Simulation summary

| Formula | Symmetry | Case | Functional | Remark | Result |
|---|---|---|---|---|---|
| aqueous cleavage of the Sn-O bond of Sn(OH)3-OSi(OH)3 (a cluster model of a silicate of Sn) by water | - | hydrolytic cleavage in neat water with 3 additional explicit waters | r²SCAN-D4/SMD//B3LYP-D4 | this method missed its lab check; rough, as its top isn't a saddle; the metal has fewer neighbors than in many solids, so may react far more easily than its film; the metal may hold too few waters; ωB97M-V's barriers on metals are below measured ones; forms with a further bridge, which can be much lower, were left out | activation free energy at 25 °C (largest rise from the reactants or any earlier minimum) 43.2 kJ/mol; lg(k/s⁻¹) per bond from Eyring theory in pure H2O at 25 °C 5.2 |
| aqueous conversion of [In(HCO3)(OH)(H2O)4]⁺ (octahedral, singlet, ligand bound by 1 O, protonated at O) to [In(HCO3)(OH)(H2O)5]⁺ (pentagonal bipyramidal, singlet, ligand bound by 1 O, protonated at O) | - | balanced by liquid water; ligand, in any protonation state: carbonate | ωB97M-V/SMD//B3LYP-D4 with no outer waters | not checked against measurements | standard free energy change ΔG° at 25 °C 17.3 kJ/mol |
| Si2N2O | Cmc21 | O on N's site next to interstitial H, charge -1, spin 1/2, about C1 symmetry, nucleus: Si with 1 O at 1.63 Å and 3 N at 1.73 Å, 4.99 Å from the atom with the most spin | hybrid DFT (HSE06) | this charge is never the stable one; the isotropic part lacks core polarization | ²⁹Si isotropic hyperfine coupling constant -24.7 MHz; anisotropic ²⁹Si hyperfine constant b (A∥ = a + 2b) -1.33 MHz |
| single Hf adatom on suspended graphene with a six-atom vacancy formed by removing one hexagonal ring | - | - | r²SCAN+rVV10 | this method missed its lab check | E_b at the lowest-energy site, relative to the free atom (positive = bound) 10.25 eV; ΔE at the most stable site vs. bulk Hf -3.56 eV; energy relative to an adatom on the pristine sheet at its deepest site -8.61 eV |
| Ru(101̄0) slab with a single W-for-Ru substitution at 0.7 Å depth | - | - | BEEF-vdW on rescaled rev-vdW-DF2 geometries | the same calculation in rev-vdW-DF2 missed its lab check on pure metals | substitution energy E_sub (W on the Ru site, elemental solid reference states) -0.39 eV; ΔE_seg (this site minus the equivalent site at 4.6 Å depth) -0.14 eV |
| a-SiO₂ with an OH site density of 4.1 sites/nm² | - | (cyclopentadienyl)tris(dimethylamido)hafnium adsorbed on a full inhibitor layer of 1,2,4-triazole (bound by triazole + OH* → C2H2N3* + H2O; 3.4 per nm²), less one molecule per cell,, 1.45 nm² surface unit cell | ωB97M-V//r²SCAN+rVV10 | not checked against measurements; one patch of a glass that a learned potential made; the slab has a lower form | molecular E_ads, negative for exothermic adsorption -1.04 eV |
| CHCCH* → CHC* + CH* on Mo(110) | - | - | RPBE//rev-vdW-DF2 | not checked against measurements | ΔE of reaction with adsorbates at infinite separation -0.83 eV |
| Cl-covered Si(001)-2×1, with one C atom just under the site | - | reaction H2(g) + Cl* → H* + HCl(g) (exchange with a surface group; the two bonds swap partners) at a surface Si atom, surface cell area 2.36 nm² | transition-state theory on RPBE//r²SCAN+rVV10 | not checked against measurements | log10 of the number of barrier crossings per second per free site from the gas at 1 Torr, 400 °C -13.1; log10 of the number of barrier crossings per second per free site from the gas at 1 Torr, 600 °C -9.2; log10 of the number of barrier crossings per second per free site from the gas at 1 Torr, 800 °C -6.7; log10 of the number of barrier crossings per second per free site from the gas at 1 Torr, 1000 °C -5.0 |
| fluorinated wurtzite ZnO(0001), with 5.6 bridging F per nm², after adsorbing 5.5 HF per nm² | - | 1.08 nm² cell | r²SCAN+rVV10 | a rebuilt layer, which a real surface needn't reach; the polar slab has an unscreened field | q_F from Bader charge analysis, averaged over added F with 3 Zn in the first coordination shell -0.79 e; mean length of the F-Zn bonds formed by added F with Zn coordination number 3 2.107 angstrom |
| monoclinic HfO₂ | No. 14 | Cu substitutional on Hf, charge 0, spin 1/2, about C1 symmetry, nucleus: Cu with 4 O at 1.81 to 1.89 Å, part of the defect, 3.06 Å from the atom with the most spin | PBEsol on HSE06 geometries | transition-metal guests' couplings missed their lab check; a lower, rearranged state exists | ⁶³Cu isotropic hyperfine constant 0.79 MHz; ⁶³Cu anisotropic hyperfine constant b (A∥ = a + 2b) 2.26 MHz |
| titanium silicide (TiSi) | No. 62 | Ti lattice sites left vacant at random, 3.1 defects per 100 lattice sites, i.e. 6% of the Ti sublattice | DFT (PBEsol) | - | density ρ 4.20 g/cm^3; volume dilatation referred to a perfect lattice of as many sites (uncertain by no less than 0.5 percentage points) -0.6 % |
| diamond cubic Si | Fd-3m | interstitial Y, charge +1, spin 1, about C3v symmetry, nucleus: Si with 4 Si at 2.31 to 2.35 Å, 4.87 Å from the atom with the most spin, mean of 3 alike | r²SCAN on HSE06 geometries | the ground state is unsure; the isotropic part lacks core polarization | ²⁹Si isotropic hyperfine coupling constant -7.73 MHz; anisotropic ²⁹Si hyperfine constant b (A∥ = a + 2b) 0.15 MHz |
| hexagonal La2O3 | P-3m1 | interstitial O, in its lowest form at each charge | hybrid DFT (HSE06) | not checked against measurements | lowest principal value of the force dipole tensor at defect charge q = 0 (positive when it dilates the crystal) 6.6 eV; intermediate eigenvalue of the elastic dipole tensor in charge state 0 (positive for lattice expansion) 10.7 eV; maximum eigenvalue of the elastic dipole tensor P_ij for q = 0 (positive = expansive) 15.4 eV |
| decomposition AlH(CH₃)₂Cl* → Al(CH₃)₂Cl* + H* over Al-terminated γ-TiAl(110) | - | - | rev-vdW-DF2 | the saddle has no imaginary mode on a rigid slab | length of the breaking Al-H bond in the transition state 2.06 angstrom; transition-state net Bader charge of the adsorbate -1.69 e; ZPE difference between transition state and initial state 0.00 eV |
| wurtzite AlN containing 16.7 at.% indium relative to total cations | - | (0001) film, equibiaxial strain +3%, one SQS realization, cell contents Al₄₀In₈N₄₈ | DFT (PBEsol) | not checked against measurements | low-frequency dielectric constant for E ⊥ c, clamped cell 9.64; static dielectric constant along c at fixed strain 11.24 |
| InGaZnO₄ in the amorphous state | - | O atom (bonded to 3 In; 2.62 Å from the defect) at interstitial H (charge -1; as H on metal; nearest metals In at 1.8 Å, Zn at 2.0 Å, In at 2.2 Å, In at 2.7 Å and Zn at 2.8 Å) | DFT (r2SCAN) | such values missed their lab check; a learned potential made the glass; usually not the lowest form at this charge | oxygen-17 quadrupolar coupling C_Q 3.66 MHz; η_Q 0.22 |
| short-circuited metal-ferroelectric-metal capacitor of P4mm PbZr₀.₅Ti₀.₅O₃(001) with SrO-terminated SrIrO₃(001) as the metal | - | 17 cation planes thick, ending in (Zr,Ti)O2, ordered alloy, cubic perovskite SrIrO3 strained to fit the film, abrupt single-domain model, at the interface that the polarization points away from | r²SCAN+rVV10 | not checked against measurements | interfacial Ti–Sr contact density (Ti in the film, Sr in the electrode) 12.6 per nm²; shortest Ti(film)–Sr(electrode) distance 3.46 angstrom; avg. contact length, film Ti to electrode Sr 3.46 angstrom |
| adlayer of CH₃O on the Si-terminated (110) surface of Mo₃Si | - | 1.35 nm² surface supercell | rev-vdW-DF2 | the surface itself rearranges; at best metastable in rev-vdW-DF2 | work function at an adsorbate density of 12.6 nm⁻² 2.56 eV; q_Bader per adsorbate (average, 12.6 nm⁻²) -0.80 e |
| Al₂O₃ in the amorphous state | - | reaction Al-O + HF → Al-F + H-O of one molecule with one Al-O bond, for one 1.68 Å Al–O bond selected for low product energy, attacked Al coordinated by 4 O, leaving O by 2 Al, Al–O–Al angle 125° | PBE0-D3(BJ) on r²SCAN+rVV10 geometries | a learned potential made the glass | computed electronic gap of the cell at k = 0 before the gas molecule enters 6.23 eV |
| reaction Al(hfac)Cl2* → Al(hfac)Cl* + Cl* on Al-terminated θ-CuAl2(001) | - | hfac: hexafluoroacetylacetonate | harmonic transition-state theory on r²SCAN+rVV10//rev-vdW-DF2 | the same calculation in rev-vdW-DF2 missed its lab check on barriers | base-10 logarithm of the forward reaction rate constant in s⁻¹ at 200 °C 10.5; base-10 logarithm of the forward reaction rate constant in s⁻¹ at 300 °C 10.9; base-10 logarithm of the forward reaction rate constant in s⁻¹ at 400 °C 11.2; log10 of the reverse rate constant in s⁻¹ at 300 °C, per site at unit coverages 9.0; log10 of the reaction probability per gas-surface collision at 300 °C 0.0 |
| reaction Ru(tmm)(CO)3* → Ru(CH2C(CH)CH2)(CO)3* + H* on Al-terminated RuAl(100) | - | tmm: trimethylenemethane | rev-vdW-DF2 | - | length of the breaking C-H bond in the transition state 1.41 angstrom; absolute value of the transition-state imaginary frequency, frozen slab 1092 cm-1; transition-state net Bader charge of the adsorbate -2.36 e; ZPE difference between transition state and initial state -0.20 eV |
| the gas-phase abstraction Zn(C2H5)2 + OH → Zn(CH3CH)(C2H5) + H2O | - | - | PBE0-D3(BJ)//ωB97X-D3(BJ) | the same calculation in ωB97M-V missed its lab check on activation energies | ΔH‡(298 K) relative to separated reactants on the doublet surface -60.9 kJ/mol |
| O_i point defect near the interface of a-SiO₂ on a-InGaZnO₄ | - | 1.7 Å into the amorphous InGaZnO4 from interface 2, bonded to 1 O at charge +2, bonded to 1 Ga + 1 In + 1 Zn at charge -2 | DFT (r2SCAN) | one site in one model; shallow levels aren't counted | stable charge state q at E_F = E_V (amorphous InGaZnO₄) 1 e; stable defect charge for the Fermi level at the bottom of the conduction band of amorphous InGaZnO₄ -2 e |
| amorphous In-Ga-Zn oxide (In:Ga:Zn = 3:1:2) | - | Zn atom (neighbours O at 1.97, 1.99, 2.08 and 2.18 Å; H at 1.78 Å; nearest metal Zn at 2.82 Å; 1.78 Å from the defect) at interstitial H (charge -1; as H on metal; nearest metals Zn at 1.8 Å, In at 1.8 Å, Ga at 2.3 Å, Zn at 2.6 Å and In at 3.5 Å) | LAK on r²SCAN geometries | such values missed their lab check; a learned potential made the glass; usually not the lowest form at this charge; the sign means little, as η is near 1 | ⁶⁷Zn quadrupole coupling C_Q (eQV_zz/h) 12.4 MHz; η_Q 0.92 |